Simulation summary

[DFT-PBEsol] (11-20)-oriented ordered Ga0.6Al0.4P surface in R3m, 7.7 Å thick film: ionization energy = 5.5 eV
[DFT-PBEsol] cubic perovskite MgRbF3 in Pm-3m: mean high-frequency relative permittivity = 2.199, zero-frequency electronic refractive index (directional average) = 1.483, optical anisotropy Δn (ne − no) = 0.000